Calculated properties

the reaction of NbCl4F with HF to form NbCl3F2 and HCl in the gas phase was studied in ωB97X-D3(BJ), where its length of the newly formed Nb–F bond in the first product equals 1.86 Å, its MBO(Nb–F) for the new bond in the first product equals 0.97, its Hirshfeld partial charge on the Nb atom of the first product equals 0.87 e, its d(H–Cl) of the new bond in the second product equals 1.28 Å and its Mayer bond order (MBO) of the newly formed H–Cl bond in the second product equals 0.99.
the reaction of NbH2F3 with H2 to form NbH3F2 and HF in the gas phase was studied in ωB97X-D3(BJ), where its first reactant's reacting Nb–F bond length equals 1.86 Å, its Mayer bond order of the first reactant's reacting niobium–fluorine bond equals 0.97, its q(Nb) (Hirshfeld, reactant 1) equals 0.95 e, its second-reactant H-H bond length for the bond that reacts equals 0.76 Å and its Mayer bond order of the reacting H–H bond in the second reactant equals 1.00.
Within ωB97X-D3(BJ), the product-complex minimum on the gas-phase potential energy surface for the protolysis NbHF4 + H2 → NbH2F3 + HF (multiplicity: singlet) is found to have a d(Nb–F) for the bond broken by the reaction of 2.46 Å, a Mayer bond order for the niobium–fluorine bond that undergoes cleavage in the reaction of 0.18, a H···H separation for the bond broken by the reaction of 2.76 Å, a MBO(H–H), bond broken by the reaction of 0.00, a r_Nb–H (bond formed during the reaction) of 1.73 Å and a Mayer bond order of the new Nb–H bond made by the reaction of 0.96.